DFT results

HSE06-D3//r2SCAN+rVV10 gives CF₄ adsorbed on Si(100)-(2×1) with one OH and one H per dimer, all OH on the same side of the row (intact molecule, surface coverage 0.85 nm^-2) (remark: not checked against measurements) an energy of adsorption, negative when adsorption is favorable of -0.14 eV. RPBE-D3//r2SCAN+rVV10 predicts that HCl adsorbate on F-modified α-cristobalite SiO₂(101) (F: 4.9 nm⁻²) (intact molecule, surface coverage 0.61 nm^-2) (remark: not checked against measurements) has an energy of adsorption, negative when adsorption is favorable of -0.20 eV. RPBE-D3//r2SCAN+rVV10 predicts that HF adsorbed on hydroxylated monoclinic HfO2(-111), with 2.3 terminal OH and 2.3 bridging OH per nm² (coverage 0.76 per nm², intact) (remark: not checked against measurements; at best metastable, as a reacted form is lower in r2SCAN+rVV10) has an energy of adsorption, negative when adsorption is favorable of -0.44 eV. r2SCAN+rVV10 gives PCl₃ on an amorphous Al₂O₃ film surface with [OH] = 7.2 nm⁻² (intact molecule, surface coverage 0.90 nm^-2) (remark: not checked against measurements; one small patch, and a learned potential made the glass; the surface is metastable, as it has a lower form; at best metastable, as a reacted form is lower in r2SCAN+rVV10) an energy of adsorption, negative when adsorption is favorable of -0.74 eV.